Calculated properties

At the r2SCAN+rVV10 level, a rearranged form of fluorinated α-Al2O3(1-102), with terminal F and bridging F, after replacing 3.3 O per nm² by 2 F each (1.22 nm^2 surface supercell) (remark: a rebuilt layer, which a real surface needn't reach; from a provisional projection) shows a mean ICOHP per F-Al bond, added F with 2 Al neighbors of -5.21 eV and an ICOBI-derived mean bond order of F–Al bonds formed by added F having 2 Al in the first coordination shell of 0.37.